Relaxed structures from a DFT study of P on Ge's site in Ge4Se3S (P-1)

They can include metastable forms and reference structures, such as a clean host or a free molecule. Learned potentials proposed many of the starting structures, and made any amorphous part.

A periodic cell (Ge31PS8Se24, charge +1), relaxed in r2SCAN+rVV10:
64
Lattice="-11.7588 0.0165 -0.0215 3.5389 -2.9523 -10.8487 -3.7098 -11.5476 0.0072" pbc="T T T"
Ge -5.897 -13.379 -9.602
Ge -6.96 -7.676 -9.574
Ge -1.093 -7.652 -9.585
Ge -3.477 -10.522 -9.465
Ge -4.498 -4.797 -9.474
Ge -9.261 -10.652 -9.44
Ge 1.448 -4.856 -9.422
Se -8.382 -13.799 -9.259
Se -9.468 -8.109 -9.264
Se -7.028 -5.128 -9.27
P -11.847 -13.366 -9.206
Se -5.993 -10.86 -9.233
Se -3.597 -7.998 -9.241
Se -1.095 -5.124 -9.236
Se -2.361 -13.804 -9.116
Se -0.091 -11.067 -9.127
S -8.854 -10.94 -7.063
Se -6.54 -7.957 -7.051
Se -0.651 -8.006 -7.064
S -9.906 -5.211 -7.083
S -4.052 -5.115 -7.097
Se -1.742 -2.198 -7.086
S -3.056 -10.866 -7.048
Se -7.605 -2.228 -6.997
Ge -9.88 -7.632 -6.76
Ge -7.529 -4.855 -6.786
Ge -8.721 -13.339 -6.747
Ge -6.472 -10.497 -6.718
Ge -4.016 -7.525 -6.726
Ge -1.666 -4.737 -6.746
Ge -0.7 -10.491 -6.589
Ge -3.011 -13.241 -6.54
Ge -7.921 -6.921 -4.162
Ge -2.037 -6.919 -4.155
Ge -11.308 -3.954 -4.152
Ge -10.245 -9.736 -4.148
Ge -4.375 -9.723 -4.145
Ge -5.444 -3.959 -4.135
Ge -3.137 -1.168 -4.145
Ge -9.021 -1.132 -4.096
Se -4.324 -12.283 -3.87
Se -11.274 -6.496 -3.877
Se -5.399 -6.504 -3.863
Se -10.207 -12.278 -3.846
S -7.859 -9.338 -3.832
S -1.977 -9.34 -3.82
S -3.055 -3.575 -3.814
S -8.932 -3.545 -3.803
Se -4.882 -9.366 -1.652
Se -10.78 -9.34 -1.666
Se -8.344 -6.455 -1.661
Se -11.852 -3.565 -1.676
Se -3.542 -0.678 -1.655
Se -2.475 -6.468 -1.65
Se -5.956 -3.587 -1.645
Se -9.446 -0.66 -1.629
Ge -13.307 -9.663 -1.456
Ge -7.402 -9.69 -1.463
Ge -10.848 -6.808 -1.374
Ge -4.972 -6.842 -1.366
Ge -8.48 -3.923 -1.431
Ge -2.612 -3.934 -1.442
Ge -6.038 -1.058 -1.346
Ge -0.193 -1.058 -1.348

A periodic cell (Ge31PS8Se24, charge -1), relaxed in r2SCAN+rVV10:
64
Lattice="-11.7588 0.0165 -0.0215 3.5389 -2.9523 -10.8487 -3.7098 -11.5476 0.0072" pbc="T T T"
Ge -7.094 -7.645 -9.561
Ge -1.13 -7.639 -9.529
Ge 1.305 -4.649 -9.469
Ge -5.599 -13.565 -9.442
P -11.125 -12.927 -9.353
Ge -9.429 -11.159 -9.431
Ge -3.416 -10.633 -9.417
Ge -4.485 -4.927 -9.404
Se -5.933 -11.009 -9.258
Se -3.627 -8.074 -9.258
Se -9.518 -7.986 -9.267
Se -8.142 -13.987 -9.176
Se -2.587 -13.725 -9.203
Se -0.269 -10.808 -9.226
Se -7.053 -5.1 -9.245
Se -1.227 -5.12 -9.222
S -8.83 -11.087 -7.086
Se -6.579 -8.044 -7.058
S -10.005 -5.049 -7.12
Se -7.49 -2.08 -7.15
S -3.056 -10.912 -7.017
Se -0.709 -7.948 -7.026
S -4.095 -5.243 -7.03
Ge -9.902 -7.508 -6.869
Se -1.713 -2.255 -6.927
Ge -2.879 -13.372 -6.759
Ge -6.462 -10.592 -6.807
Ge -4.051 -7.662 -6.767
Ge -7.638 -4.674 -6.834
Ge -0.685 -10.478 -6.695
Ge -1.706 -4.82 -6.714
Ge -4.931 -1.916 -6.712
Ge -7.953 -6.923 -4.189
Ge -3.115 -1.188 -4.164
Ge -12.783 -12.629 -4.089
Ge -10.271 -9.703 -4.141
Ge -4.403 -9.748 -4.143
Ge -2.073 -6.895 -4.14
Ge -5.45 -3.964 -4.142
Ge 0.389 -3.926 -4.123
Se -4.323 -12.286 -3.793
Se -10.243 -12.246 -3.841
S -7.888 -9.327 -3.797
S -2.009 -9.329 -3.819
Se -11.321 -6.458 -3.844
Se -5.434 -6.51 -3.843
S -3.071 -3.587 -3.766
S -8.984 -3.497 -3.817
Se -10.8 -9.325 -1.661
Se -8.396 -6.422 -1.683
Se -6.006 -3.574 -1.657
Se -3.579 -0.683 -1.665
Se -4.897 -9.372 -1.644
Se -2.499 -6.465 -1.631
Se -11.872 -3.545 -1.643
Se -9.462 -0.622 -1.595
Ge -13.313 -9.637 -1.474
Ge -7.412 -9.702 -1.412
Ge -8.531 -3.904 -1.439
Ge -2.622 -3.938 -1.354
Ge -6.08 -1.047 -1.353
Ge -10.89 -6.79 -1.331
Ge -5.001 -6.848 -1.336
Ge -0.221 -1.021 -1.264

A periodic cell (Ge31PS8Se24, charge +1), relaxed in r2SCAN+rVV10:
64
Lattice="-11.7588 0.0165 -0.0215 3.5389 -2.9523 -10.8487 -3.7098 -11.5476 0.0072" pbc="T T T"
Ge -3.512 -10.469 -9.611
Ge -6.967 -7.633 -9.56
Ge -1.171 -7.643 -9.642
Ge -11.729 -13.523 -9.51
Ge -5.86 -13.415 -9.516
Ge -9.253 -10.572 -9.419
Ge 1.364 -4.881 -9.413
Ge -4.522 -4.758 -9.443
Se -9.465 -8.049 -9.251
Se -2.463 -13.886 -9.209
Se -8.355 -13.775 -9.19
Se -5.96 -10.885 -9.168
Se -0.078 -10.94 -9.247
Se -3.649 -7.983 -9.221
Se -1.16 -5.17 -9.158
Se -7.049 -5.103 -9.224
S -2.816 -10.898 -7.163
Se -0.676 -8.172 -7.098
S -9.95 -5.207 -7.059
S -4.097 -5.101 -7.052
S -8.888 -10.894 -7.042
P -0.709 -10.5 -7.045
Se -6.579 -7.941 -7.028
Se -7.605 -2.205 -7.016
Se -1.665 -2.203 -7.015
Ge -8.8 -13.317 -6.685
Ge -6.515 -10.473 -6.664
Ge -9.837 -7.631 -6.746
Ge -4.063 -7.503 -6.672
Ge -7.56 -4.765 -6.723
Ge -1.711 -4.741 -6.665
Ge 0.875 -1.856 -6.728
Ge -10.251 -9.724 -4.127
Ge -4.343 -9.719 -4.101
Ge -7.929 -6.932 -4.139
Ge -2.05 -6.94 -4.094
Ge -11.316 -3.955 -4.138
Ge -5.45 -3.93 -4.139
Ge -9.003 -1.142 -4.136
Ge -3.112 -1.133 -4.136
Se -11.293 -6.5 -3.85
Se -5.408 -6.489 -3.874
Se -10.189 -12.269 -3.829
Se -4.3 -12.258 -3.832
S -7.858 -9.342 -3.8
S -1.963 -9.345 -3.767
S -8.936 -3.558 -3.79
S -3.06 -3.556 -3.812
Se -11.861 -3.564 -1.658
Se -10.751 -9.352 -1.633
Se -4.888 -9.338 -1.628
Se -8.359 -6.451 -1.634
Se -2.493 -6.443 -1.616
Se -5.967 -3.574 -1.634
Se -9.422 -0.676 -1.636
Se -3.542 -0.678 -1.63
Ge -13.272 -9.692 -1.418
Ge -7.406 -9.695 -1.425
Ge -4.995 -6.806 -1.378
Ge -8.49 -3.908 -1.413
Ge -2.624 -3.903 -1.437
Ge -10.858 -6.829 -1.345
Ge -0.166 -1.054 -1.334
Ge -6.044 -1.041 -1.332

A periodic cell (Ge31PS8Se24, charge -1), relaxed in r2SCAN+rVV10:
64
Lattice="-11.7588 0.0165 -0.0215 3.5389 -2.9523 -10.8487 -3.7098 -11.5476 0.0072" pbc="T T T"
Ge -1.132 -7.592 -9.568
Ge -5.87 -13.489 -9.535
Ge -9.115 -10.68 -9.525
Ge -6.931 -7.677 -9.469
Ge -11.795 -13.348 -9.441
Ge -4.549 -4.882 -9.395
Se -8.377 -13.897 -9.264
Se -5.915 -10.942 -9.329
Ge -3.36 -10.615 -9.315
Se -9.411 -8.17 -9.251
Se -3.608 -8.026 -9.252
Se -2.526 -13.711 -9.178
Se -7.072 -5.159 -9.159
Se -1.173 -5.097 -9.174
Ge 1.399 -4.748 -9.233
Se 0.061 -10.79 -9.142
S -8.619 -11.07 -7.164
S -3.219 -10.843 -6.995
Se -6.493 -8.072 -6.993
Se -0.758 -7.95 -7.017
S -4.1 -5.168 -7.028
S -9.992 -4.98 -6.97
Se -1.778 -2.219 -7.011
Se -7.595 -2.132 -7
P -11.694 -10.098 -6.937
Ge -6.201 -10.647 -6.811
Ge -9.991 -8.373 -6.761
Ge -5.03 -1.881 -6.783
Ge -2.97 -13.165 -6.68
Ge -3.99 -7.613 -6.741
Ge -7.696 -4.694 -6.667
Ge -1.724 -4.745 -6.698
Ge -12.756 -12.654 -4.159
Ge -7.943 -6.928 -4.195
Ge -5.462 -3.958 -4.157
Ge 0.446 -3.972 -4.186
Ge -4.342 -9.751 -4.143
Ge -10.247 -9.712 -4.052
Ge -2.037 -6.947 -4.126
Ge -3.127 -1.157 -4.149
Se -11.279 -6.497 -3.854
Se -5.418 -6.497 -3.853
Se -4.327 -12.279 -3.779
Se -10.216 -12.246 -3.832
S -1.965 -9.36 -3.789
S -7.876 -9.341 -3.762
S -3.072 -3.572 -3.793
S -8.945 -3.517 -3.797
Se -8.359 -6.43 -1.677
Se -11.865 -3.571 -1.662
Se -10.8 -9.329 -1.601
Se -4.895 -9.333 -1.633
Se -2.489 -6.452 -1.634
Se -5.985 -3.571 -1.644
Se -9.453 -0.663 -1.635
Se -3.559 -0.686 -1.638
Ge -13.328 -9.672 -1.434
Ge -7.404 -9.702 -1.389
Ge -10.855 -6.783 -1.353
Ge -5.001 -6.807 -1.355
Ge -8.509 -3.909 -1.419
Ge -2.615 -3.914 -1.413
Ge -0.181 -1.071 -1.266
Ge -6.057 -1.048 -1.34

A periodic cell (Ge31PS8Se24, charge +1), relaxed in r2SCAN+rVV10:
64
Lattice="-11.7588 0.0165 -0.0215 3.5389 -2.9523 -10.8487 -3.7098 -11.5476 0.0072" pbc="T T T"
Ge -11.77 -13.413 -9.539
Ge -5.885 -13.427 -9.532
Ge -9.325 -10.565 -9.452
Ge -3.445 -10.579 -9.45
Ge -6.946 -7.675 -9.518
Ge -1.072 -7.664 -9.544
Ge 1.359 -4.786 -9.45
Ge -4.498 -4.81 -9.407
Se -8.381 -13.82 -9.246
Se -2.514 -13.805 -9.238
Se -5.97 -10.903 -9.233
Se -0.089 -10.903 -9.224
Se -9.447 -8.032 -9.244
Se -3.578 -8.036 -9.243
Se -7.021 -5.143 -9.244
Se -1.158 -5.132 -9.231
S -8.891 -10.931 -7.078
S -3.003 -10.916 -7.081
S -9.941 -5.127 -7.102
Se -6.528 -7.99 -7.011
Se -0.65 -7.989 -7.035
S -4.066 -5.15 -7.041
Se -7.636 -2.2 -7.041
Se -1.737 -2.209 -7.031
Ge -8.83 -13.342 -6.762
Ge -9.896 -7.539 -6.757
Ge -7.562 -4.737 -6.775
Ge -2.916 -13.334 -6.737
Ge -6.503 -10.545 -6.742
Ge -0.61 -10.536 -6.736
Ge -4.003 -7.576 -6.724
Ge -1.677 -4.75 -6.733
Ge -4.367 -9.74 -4.167
Ge -7.9 -6.943 -4.231
Ge -2.039 -6.916 -4.161
Ge -5.395 -4.012 -4.18
Ge -3.095 -1.215 -4.224
Ge -10.334 -9.674 -4.135
Ge 0.38 -3.876 -4.107
Se -4.3 -12.294 -3.868
Se -5.377 -6.543 -3.854
Se -11.273 -6.415 -3.871
Se -10.342 -12.296 -3.755
S -7.929 -9.355 -3.831
S -1.979 -9.347 -3.816
S -3.007 -3.62 -3.812
P -8.924 -1.221 -3.827
S -8.911 -3.361 -3.687
Se -4.919 -9.385 -1.678
Se -10.814 -9.287 -1.655
Se -8.345 -6.43 -1.705
Se -3.563 -0.693 -1.711
Se -2.461 -6.484 -1.645
Se -11.849 -3.552 -1.645
Se -5.889 -3.628 -1.646
Se -9.439 -0.65 -1.622
Ge -7.44 -9.708 -1.453
Ge -13.329 -9.586 -1.47
Ge -10.85 -6.751 -1.363
Ge -2.611 -3.951 -1.411
Ge -0.244 -1.048 -1.365
Ge -4.97 -6.861 -1.333
Ge -8.367 -3.964 -1.241
Ge -5.994 -1.13 -1.218

A periodic cell (Ge31PS8Se24, charge -1), relaxed in r2SCAN+rVV10:
64
Lattice="-11.7588 0.0165 -0.0215 3.5389 -2.9523 -10.8487 -3.7098 -11.5476 0.0072" pbc="T T T"
Ge -5.875 -13.43 -9.571
Ge -11.703 -13.438 -9.52
Ge -9.296 -10.554 -9.478
Ge -6.943 -7.673 -9.536
Ge -1.045 -7.673 -9.533
Ge -3.425 -10.562 -9.446
Ge -4.476 -4.811 -9.428
Ge 1.386 -4.829 -9.418
Se -8.363 -13.826 -9.24
Se -2.452 -13.828 -9.242
Se -5.946 -10.902 -9.229
Se -0.047 -10.92 -9.201
Se -9.434 -8.034 -9.216
Se -3.55 -8.037 -9.219
Se -1.129 -5.156 -9.185
Se -7.006 -5.14 -9.236
S -8.842 -10.927 -7.097
S -2.973 -10.946 -7.075
S -4.043 -5.15 -7.06
S -9.92 -5.132 -7.071
Se -1.716 -2.206 -7.067
Se -6.503 -7.985 -7.028
Se -0.632 -8.02 -7.024
Se -7.604 -2.199 -7.022
Ge -2.923 -13.35 -6.78
Ge -7.535 -4.744 -6.751
Ge -8.803 -13.329 -6.713
Ge -12.329 -10.551 -6.716
Ge -6.458 -10.536 -6.733
Ge -3.984 -7.561 -6.688
Ge -9.888 -7.544 -6.66
Ge -1.657 -4.745 -6.691
Ge -10.156 -9.843 -4.175
Ge -1.932 -6.972 -4.172
Ge -7.078 -12.57 -4.067
Ge -4.388 -9.657 -4.094
Ge -7.889 -6.938 -4.146
Ge -5.494 -3.879 -4.091
Ge 0.551 -3.354 -4.1
Se -10.035 -12.321 -3.864
Se -11.268 -6.531 -3.911
Se -5.387 -6.456 -3.863
P -9.507 -1.627 -3.936
Se -4.502 -12.141 -3.768
S -1.961 -9.409 -3.826
S -7.772 -9.344 -3.798
S -8.718 -3.645 -3.777
S -3.106 -3.464 -3.822
Se -10.729 -9.423 -1.694
Se -8.331 -6.5 -1.651
Se -2.45 -6.421 -1.679
Se -11.87 -3.463 -1.659
Se -9.512 -0.827 -1.743
Se -4.86 -9.274 -1.608
Se -5.906 -3.578 -1.576
Se -3.559 -0.648 -1.554
Ge -13.233 -9.778 -1.536
Ge -10.878 -6.861 -1.488
Ge -2.628 -3.887 -1.485
Ge -7.379 -9.646 -1.406
Ge -4.946 -6.751 -1.371
Ge -8.412 -3.988 -1.367
Ge -6.092 -1.003 -1.401
Ge -0.309 -0.979 -1.287

A periodic cell (Ge31PS8Se24, atomic moments summing to 0.6 μB), relaxed in r2SCAN+rVV10 with forces of up to 0.10 eV/Å left:
64
Lattice="-11.7588 0.0165 -0.0215 3.5389 -2.9523 -10.8487 -3.7098 -11.5476 0.0072" pbc="T T T"
Ge -11.749 -13.428 -9.532
Ge -5.875 -13.427 -9.548
Ge -9.301 -10.567 -9.455
Ge -6.946 -7.659 -9.524
Ge -1.064 -7.647 -9.534
Ge -3.425 -10.574 -9.433
Ge -4.499 -4.798 -9.426
Ge 1.361 -4.779 -9.432
Se -8.372 -13.816 -9.243
Se -2.485 -13.803 -9.199
Se -5.949 -10.896 -9.231
Se -0.06 -10.91 -9.214
Se -9.439 -8.035 -9.242
Se -3.568 -8.032 -9.236
Se -7.026 -5.133 -9.241
Se -1.159 -5.126 -9.207
S -8.856 -10.922 -7.079
S -2.979 -10.909 -7.058
S -9.937 -5.136 -7.084
S -4.072 -5.138 -7.057
Se -6.514 -7.982 -7.017
Se -0.63 -7.994 -7.025
Se -7.622 -2.197 -7.032
Se -1.743 -2.199 -7.046
Ge -7.558 -4.735 -6.761
Ge -8.818 -13.334 -6.719
Ge -2.941 -13.322 -6.678
Ge -12.337 -10.522 -6.738
Ge -6.468 -10.539 -6.734
Ge -3.996 -7.553 -6.712
Ge -9.875 -7.549 -6.736
Ge -1.686 -4.727 -6.72
Ge -10.134 -9.805 -4.202
Ge -7.85 -6.954 -4.201
Ge -2.018 -6.932 -4.16
Ge -5.462 -3.954 -4.154
Ge -6.957 -12.64 -4.101
Ge -4.348 -9.728 -4.14
Ge 0.361 -3.923 -4.102
Se -9.983 -12.292 -3.881
Se -4.354 -12.251 -3.864
Se -11.27 -6.458 -3.869
Se -5.357 -6.503 -3.854
P -9.148 -1.345 -3.892
S -1.942 -9.351 -3.828
S -7.77 -9.345 -3.797
S -3.103 -3.532 -3.809
S -9.019 -3.459 -3.71
Se -10.732 -9.349 -1.714
Se -8.328 -6.45 -1.685
Se -2.454 -6.451 -1.654
Se -9.455 -0.722 -1.691
Se -4.84 -9.346 -1.637
Se -5.947 -3.577 -1.639
Se -11.916 -3.535 -1.649
Se -3.495 -0.684 -1.589
Ge -13.239 -9.675 -1.505
Ge -7.351 -9.689 -1.399
Ge -10.827 -6.825 -1.376
Ge -2.661 -3.916 -1.431
Ge -6.027 -1.027 -1.394
Ge -0.285 -1.019 -1.387
Ge -4.944 -6.822 -1.342
Ge -8.407 -3.971 -1.244

A periodic cell (Ge31PS8Se24, charge -1), relaxed in r2SCAN+rVV10:
64
Lattice="-11.7588 0.0165 -0.0215 3.5389 -2.9523 -10.8487 -3.7098 -11.5476 0.0072" pbc="T T T"
Ge -11.642 -13.533 -9.587
Ge -3.518 -10.439 -9.53
Ge -6.975 -7.734 -9.488
Ge -5.796 -13.452 -9.447
Ge -1.058 -7.561 -9.403
Ge -4.506 -4.819 -9.449
Ge 1.338 -4.747 -9.411
Se -8.329 -13.803 -9.304
Ge -9.345 -10.573 -9.316
Se -3.616 -7.911 -9.274
Se -7.036 -5.203 -9.265
Se -2.394 -13.761 -9.246
Se -5.999 -10.875 -9.247
Se -9.481 -8.059 -9.164
Se -1.193 -5.006 -9.226
Se -0.152 -11.026 -9.099
S -3.1 -10.69 -7.116
S -9.942 -5.061 -7.078
S -4.108 -5.116 -7.072
Se -7.434 -2.36 -7.102
S -8.822 -10.999 -7.007
Se -6.529 -8.009 -6.999
Se -0.708 -7.827 -6.967
Se -1.802 -2.148 -6.995
P -0.992 -11.138 -6.931
Ge -2.391 -13.105 -6.768
Ge -3.991 -7.548 -6.756
Ge -7.527 -4.84 -6.787
Ge -4.863 -1.907 -6.804
Ge -6.448 -10.563 -6.746
Ge -10.041 -7.474 -6.678
Ge -1.713 -4.656 -6.725
Ge -10.258 -9.711 -4.174
Ge -7.942 -6.916 -4.175
Ge -2.045 -6.916 -4.181
Ge 0.427 -3.921 -4.151
Ge -3.106 -1.147 -4.183
Ge -4.364 -9.702 -4.121
Ge -5.456 -3.929 -4.146
Ge -8.986 -1.146 -4.101
Se -10.197 -12.261 -3.823
Se -4.309 -12.249 -3.842
S -7.873 -9.324 -3.803
S -1.98 -9.326 -3.802
Se -11.297 -6.451 -3.838
Se -5.425 -6.477 -3.847
S -3.07 -3.551 -3.783
S -8.931 -3.545 -3.78
Se -10.787 -9.313 -1.677
Se -11.874 -3.54 -1.671
Se -3.544 -0.658 -1.66
Se -4.898 -9.316 -1.637
Se -8.38 -6.439 -1.64
Se -2.501 -6.434 -1.624
Se -5.969 -3.569 -1.65
Se -9.451 -0.64 -1.637
Ge -13.305 -9.646 -1.455
Ge -7.418 -9.679 -1.424
Ge -8.488 -3.911 -1.405
Ge -2.63 -3.903 -1.398
Ge -10.883 -6.799 -1.332
Ge -4.998 -6.78 -1.348
Ge -6.037 -1.039 -1.32
Ge -0.199 -1.029 -1.348

A periodic cell (Ge31PS8Se24, charge -1), relaxed in r2SCAN+rVV10 with forces of up to 0.11 eV/Å left:
64
Lattice="-11.7588 0.0165 -0.0215 3.5389 -2.9523 -10.8487 -3.7098 -11.5476 0.0072" pbc="T T T"
Ge -0.225 -13.318 -10.12
Ge -5.842 -13.465 -9.506
Ge -6.968 -7.701 -9.439
Ge -1.039 -7.63 -9.357
Ge -4.562 -4.843 -9.416
Ge 1.287 -4.706 -9.418
Se -8.351 -13.848 -9.323
Se -6.043 -10.896 -9.321
Ge -9.27 -10.641 -9.333
Ge -3.486 -10.514 -9.328
Se -3.579 -7.959 -9.269
Se -2.566 -13.708 -9.237
Se -9.451 -8.097 -9.163
Se -7.09 -5.167 -9.15
Se -1.218 -5.076 -9.189
Se -0.136 -10.974 -9.054
Se -7.418 -2.26 -7.437
S -10.05 -5.076 -7.07
S -4.129 -5.147 -7.051
S -8.774 -11.019 -7.04
S -3.389 -10.693 -6.984
Se -6.479 -8.045 -6.974
Se -1.877 -2.158 -7.011
P -12.134 -11.797 -6.919
Se -0.668 -8.031 -6.919
Ge -6.26 -10.635 -6.797
Ge -3.98 -7.577 -6.785
Ge -4.81 -1.859 -6.813
Ge -2.566 -12.911 -6.739
Ge -10.022 -7.535 -6.683
Ge -7.723 -4.747 -6.669
Ge -1.76 -4.661 -6.71
Ge -1.957 -6.998 -4.362
Ge -4.288 -9.796 -4.24
Ge -10.233 -9.702 -4.179
Ge 0.43 -3.928 -4.181
Ge -3.12 -1.161 -4.166
Ge -7.934 -6.908 -4.138
Ge -5.462 -3.923 -4.143
Ge -8.988 -1.112 -4.071
S -1.93 -9.419 -3.866
Se -11.251 -6.464 -3.862
Se -10.195 -12.25 -3.824
Se -4.302 -12.306 -3.834
S -7.869 -9.31 -3.767
Se -5.423 -6.469 -3.82
S -3.076 -3.556 -3.78
S -8.928 -3.519 -3.82
Se -10.81 -9.298 -1.679
Se -2.48 -6.462 -1.703
Se -11.846 -3.581 -1.677
Se -4.901 -9.307 -1.637
Se -8.379 -6.414 -1.632
Se -5.972 -3.56 -1.644
Se -9.455 -0.651 -1.604
Se -3.547 -0.651 -1.647
Ge -13.316 -9.631 -1.504
Ge -7.431 -9.672 -1.376
Ge -2.6 -3.959 -1.398
Ge -8.491 -3.894 -1.423
Ge -10.895 -6.773 -1.34
Ge -4.964 -6.76 -1.335
Ge -0.191 -1.085 -1.344
Ge -6.04 -1.028 -1.326

A periodic cell (Ge71PS18Se54, charge +1), relaxed in r2SCAN+rVV10:
144
Lattice="7.2487 8.5952 -10.8559 7.1351 8.7137 10.8612 10.3895 -8.62 10.8881" pbc="T T T"
S 5.506 6.384 -7.062
Se 7.846 9.318 -6.996
Ge 7.892 6.755 -6.723
Ge 7.558 4.62 -4.119
Ge 10.027 7.585 -4.119
Se 10.084 5.03 -3.848
S 12.414 7.966 -3.798
Se 4.709 2.163 -1.642
Se 10.59 2.154 -1.634
Se 7.119 5.065 -1.628
Se 12.994 5.06 -1.624
Se 9.497 7.937 -1.635
Se 11.92 10.839 -1.627
Ge 2.183 1.839 -1.449
Ge 8.062 1.832 -1.429
Ge 13.931 1.827 -1.438
Ge 4.612 4.698 -1.366
Ge 6.971 7.612 -1.433
Ge 12.846 7.61 -1.431
Ge 9.408 10.475 -1.355
Ge 11.769 13.381 -1.434
Ge 10.481 4.688 -1.349
Ge 14.321 3.984 1.276
Ge 10.833 6.832 1.342
Ge 16.675 6.823 1.257
Ge 15.644 12.584 1.347
Ge 6.074 1.045 1.356
Ge 11.974 1.039 1.367
Ge 17.84 0.962 1.401
Ge 8.489 3.92 1.431
Ge 13.267 9.699 1.421
Se 15.335 0.642 1.641
Se 3.567 0.669 1.639
Se 9.466 0.678 1.648
Se 5.962 3.583 1.646
Se 17.72 3.562 1.626
Se 8.325 6.459 1.63
Se 14.177 6.493 1.611
Se 10.748 9.364 1.633
Se 13.134 12.241 1.633
Se 11.864 3.581 1.673
Se 16.65 9.311 1.681
Se 15.564 15.12 1.651
S 14.985 3.58 3.712
S 4.146 -2.241 3.805
S 10.028 -2.229 3.817
S 3.043 3.547 3.801
S 8.937 3.551 3.805
P 17.089 3.975 3.833
Se 17.129 6.311 3.795
Se 5.369 6.493 3.844
S 7.84 9.329 3.796
S 13.698 9.336 3.802
Se 10.17 12.259 3.848
Se 6.484 0.703 3.855
Se 12.409 0.714 3.867
Se 11.232 6.501 3.854
Se 16.053 12.234 3.856
Ge 6.533 -1.855 4.135
Ge 12.416 -1.859 4.148
Ge 14.945 1.043 4.131
Ge 3.129 1.118 4.13
Ge 9.007 1.121 4.134
Ge 5.434 3.941 4.137
Ge 7.902 6.909 4.126
Ge 13.748 6.919 4.142
Ge 10.225 9.707 4.129
Ge 12.693 12.666 4.129
Ge 11.303 3.959 4.17
Ge 16.075 9.696 4.165
Ge 6.182 -3.988 6.73
Ge 8.664 -1.01 6.725
Ge 14.55 -1.022 6.749
Ge 5.106 1.798 6.739
Ge 10.993 1.792 6.738
Ge 7.577 4.761 6.729
Ge 9.899 7.568 6.737
Ge 12.373 10.531 6.73
Ge 18.244 10.511 6.737
Ge 12.07 -3.994 6.751
Ge 16.86 1.792 6.775
Ge 19.324 4.749 6.768
Ge 13.464 4.759 6.761
Ge 15.772 7.547 6.773
Ge 21.654 7.547 6.765
Se 8.71 -3.568 6.991
Se 14.595 -3.574 7.026
Se 7.635 2.208 7.009
Se 13.523 2.207 7.005
Se 19.391 2.192 7.032
Se 12.429 7.975 7.001
Se 18.298 7.956 7.007
S 11.05 -0.635 7.056
S 16.93 -0.637 7.086
S 9.963 5.14 7.056
S 15.847 5.126 7.083
S 21.712 5.124 7.086
S 14.759 10.906 7.062
S 20.631 10.896 7.06
Se 9.21 -6.435 9.232
Se 11.618 -3.541 9.243
Se 8.128 -0.664 9.22
Se 14.003 -0.674 9.229
Se 10.555 2.23 9.232
Se 7.048 5.114 9.219
Se 12.922 5.102 9.237
Se 9.467 8.01 9.228
Se 21.218 7.999 9.248
Se 16.429 2.22 9.261
Se 18.808 5.097 9.252
Se 15.34 8.001 9.251
Ge 11.476 -0.993 9.421
Ge 10.396 4.772 9.427
Ge 9.106 -3.9 9.475
Ge 8.043 1.873 9.507
Ge 13.915 1.863 9.511
Ge 16.279 4.766 9.452
Ge 6.957 7.645 9.497
Ge 12.826 7.637 9.508
Ge 18.706 7.633 9.515
Ge 15.387 -1.789 12.221
Ge 14.286 3.975 12.225
Ge 20.154 3.976 12.229
Ge 13.067 -4.715 12.332
Ge 11.934 1.039 12.313
Ge 17.797 1.074 12.311
Ge 10.85 6.838 12.302
Ge 16.727 6.842 12.31
Ge 22.598 6.801 12.309
Se 12.869 -2.183 12.488
Se 15.269 0.741 12.514
Se 11.774 3.582 12.506
Se 17.646 3.616 12.51
Se 14.195 6.515 12.511
Se 20.072 6.514 12.518
S 12.364 0.647 14.68
Se 14.687 3.634 14.726
Ge 12.492 -1.777 14.982
Ge 14.757 1.078 15.007
Ge 11.338 4.046 14.992
Ge 17.216 4.055 15.003
Ge 16.883 1.919 17.605
Se 16.931 -0.634 17.889
S 19.27 2.294 17.934
